Computed values

MoRuSi (space group F-43m) by DFT-LDA -> elastic constant C44 102.5 GPa, isotropic Poisson ratio (VRH) 0.344, polycrystalline P-wave velocity 6.600 km s⁻¹, transverse elastic wave velocity in the polycrystal 3.214 km s⁻¹, Debye temperature derived from elastic moduli 430.4 K
Al2ScInN4 (space group R-3m, #166) by PET-MAD-S 1.6 (machine-learned potential) -> elastic constant C44 139.7 GPa, isotropic Poisson ratio (VRH) 0.226, polycrystalline P-wave velocity 8.780 km s⁻¹, transverse elastic wave velocity in the polycrystal 5.224 km s⁻¹, Debye temperature derived from elastic moduli 797.4 K
ZrVC2 (space group R3m) by MACE-MPA-0 (machine-learned potential) -> elastic constant C44 46.84 GPa, isotropic Poisson ratio (VRH) 0.369, polycrystalline P-wave velocity 7.077 km s⁻¹, transverse elastic wave velocity in the polycrystal 3.221 km s⁻¹, Debye temperature derived from elastic moduli 450.1 K
L10 PtZn (space group P4/mmm) by PET-MAD-S 1.6 (machine-learned potential) -> elastic constant C44 94.91 GPa, isotropic Poisson ratio (VRH) 0.338, polycrystalline P-wave velocity 4.170 km s⁻¹, transverse elastic wave velocity in the polycrystal 2.062 km s⁻¹, Debye temperature derived from elastic moduli 284.9 K